Computed values

- Rb3HSe [Pm-3m]: r2SCAN+rVV10 first-neighbor distance r(Rb–H) 2.68 Å, first-neighbor distance r(Rb–Se) 3.79 Å
- Ba3ZnSi2 [P21/c, monoclinic]: r²SCAN first-neighbor distance r(Zn–Si) 2.29 Å, first-neighbor distance r(Ba–Si) 3.27 Å, first-neighbor distance r(Ba–Zn) 3.42 Å
- ordered Cs0.6Li0.4Br [Imm2, orthorhombic]: r2SCAN+rVV10 first-neighbor distance r(Li–Br) 2.48 Å, first-neighbor distance r(Cs–Br) 3.63 Å
- C16H20MnN6O8 [P-1]: r2SCAN+rVV10 first-neighbor distance r(O–H) 0.97 Å, first-neighbor distance r(N–H) 1.04 Å, first-neighbor distance r(C–H) 1.08 Å, first-neighbor distance r(C–O) 1.26 Å, first-neighbor distance r(C–N) 1.32 Å, shortest C–C distance 1.37 Å
- Li2PbPuBr8 [P-1]: r2SCAN+U first-neighbor distance r(Li–Br) 2.50 Å, first-neighbor distance r(Pu–Br) 2.73 Å, first-neighbor distance r(Pb–Br) 2.99 Å
- SrSc2Ga4 [Immm, orthorhombic]: r²SCAN shortest Ga–Ga distance 2.52 Å, first-neighbor distance r(Sc–Ga) 2.81 Å, first-neighbor distance r(Sr–Ga) 3.22 Å
- LiRh2Ga [Fm-3m]: r²SCAN first-neighbor distance r(Li–Rh) 2.55 Å, first-neighbor distance r(Rh–Ga) 2.55 Å
- ZrNbO4F [P2221, orthorhombic]: r²SCAN first-neighbor distance r(Nb–O) 1.76 Å, first-neighbor distance r(Zr–O) 2.03 Å, first-neighbor distance r(Zr–F) 2.08 Å
- Fe6Al2B [Fm-3m, cubic]: r²SCAN first-neighbor distance r(Fe–B) 1.99 Å, first-neighbor distance r(Fe–Al) 2.66 Å
- Mg4PtSn3 [P4/mmm, tetragonal]: r²SCAN first-neighbor distance r(Mg–Pt) 2.74 Å, first-neighbor distance r(Mg–Sn) 3.16 Å
- Sc2Mn4Zn3C3 [C2/c, monoclinic]: r²SCAN first-neighbor distance r(Mn–C) 1.95 Å, first-neighbor distance r(Sc–C) 2.27 Å, shortest Zn–Zn distance 2.58 Å
- Mn2Rh5AlB2 [P4/mbm, tetragonal]: r²SCAN first-neighbor distance r(Rh–B) 2.13 Å, first-neighbor distance r(Rh–Al) 2.54 Å, first-neighbor distance r(Mn–B) 2.57 Å
- TlAgMg2F6 [Fm-3m, cubic]: r²SCAN first-neighbor distance r(Mg–F) 2.00 Å, first-neighbor distance r(Ag–F) 2.83 Å, first-neighbor distance r(Tl–F) 2.83 Å
- Ag7Au3Ga [P3m1]: r²SCAN first-neighbor distance r(Au–Ga) 2.73 Å, shortest Ag–Ag distance 2.84 Å, first-neighbor distance r(Ag–Au) 2.85 Å
- LaMgZn2 [P63/mmc]: r²SCAN shortest Zn–Zn distance 2.66 Å, first-neighbor distance r(Mg–Zn) 2.94 Å, first-neighbor distance r(La–Zn) 3.05 Å
- C14H18N12O8Zn [P-1, triclinic]: r2SCAN+rVV10 first-neighbor distance r(O–H) 0.97 Å, first-neighbor distance r(C–H) 1.08 Å, first-neighbor distance r(C–O) 1.25 Å, shortest N–N distance 1.31 Å, first-neighbor distance r(C–N) 1.33 Å, first-neighbor distance r(Zn–O) 2.07 Å